Computed values

[LDA] GeSi₁₁ (space group Pmm2): heat of formation = 0.0 eV per atom
[PBEsol] Ti₄CuAgAl₆ (space group C2/m): heat of formation = -0.4 eV per atom
[PET-MAD-S 1.6+D3(BJ) (machine-learned potential)] GaAl₂P₂As (space group P3m1): heat of formation = -0.6 eV per atom
[r2SCAN] ScTiB₄ (space group P6/mmm), superlattice, 2/2 stacking: heat of formation = -1.0 eV per atom
[r2SCAN] Ta2V2CN (space group P-3m1): heat of formation = -0.8 eV per atom
[HSE06] BaCu (space group R3̄m) (remark: doubtful: it includes the strain energy of another functional's geometry): heat of formation = -0.1 eV per atom
[r2SCAN] Ru₃Cu₂Al₅ (space group P2/m): heat of formation = -0.6 eV per atom
[BEEF-vdW] ordered Cu₂CdSi₀.₅Ge₀.₅S₄ (space group Pm) (remark: doubtful: it includes the strain energy of another functional's geometry): heat of formation = -0.5 eV per atom
[r2SCAN] NiZn₂Si (space group I4/mmm): heat of formation = 0.0 eV per atom
[LDA] Nb₃AsN (space group Pm3̄m): heat of formation = -0.7 eV per atom
[r2SCAN] ordered CoAlSi₀.₅Ge₀.₅ (space group Imma): heat of formation = -0.3 eV per atom
[rMS-RPBEl] ZrRuFeSn (space group F4̄3m): heat of formation = -0.5 eV per atom
[r2SCAN] K₂NaCuF₆ (space group Fm3̄m): heat of formation = -2.6 eV per atom
[HSE06] TiAuZn₂ (space group P4/mmm): heat of formation = -0.2 eV per atom
[optB88-vdW] YScPdPt (space group Amm2) (remark: doubtful: it includes the strain energy of another functional's geometry): heat of formation = -1.1 eV per atom
[r2SCAN+SOC] Mo2Si (space group I4/mcm): heat of formation = -0.3 eV per atom